Computed values

| compound | case | theory | remark | result |
|---|---|---|---|---|
| (Ca, Si) co-doped layered hexagonal GaN with 8.33% Ca and 8.33% Si on the cation sites, layers held flat | clamped to the wurtzite phase's (0001) plane at 0% biaxial strain, one quasi-random Ga40Ca4Si4N48 cell | DFT (LDA) | not checked against measurements | unit-cell parameter a 3.176 Å; lattice constant c 4.978 Å |
| amorphous InGaZnO4 of low density (5.24 g/cm³) | O atom (of those within 4 Å) whose 1s level changes most at an O vacancy (charge +2) | DFT-r2SCAN | such values missed their lab check; a learned potential made the glass; some sites aren't minima in HSE06; most sites include a lasting rearrangement of the glass | mean absolute ¹⁷O NQCC (C_Q) of 35 oxygen sites 4.47 MHz; minimum magnitude of the ¹⁷O quadrupolar coupling constant C_Q over 35 sites 1.90 MHz; highest absolute value of C_Q(¹⁷O) across 35 sites 7.07 MHz; 1σ width of the distribution of oxygen-17 quadrupolar coupling (C_Q) magnitudes over 35 sites 1.49 MHz; mean absolute ¹⁷O NQCC (C_Q) for the 3 sites with a first coordination shell of 2 In and 1 Ga 5.12 MHz |